CuIrPt2 [Pmmm]
functional: r2SCAN meta-GGA
remark: without LO-TO splitting
highest-frequency Γ mode without LO–TO splitting: 196 cm-1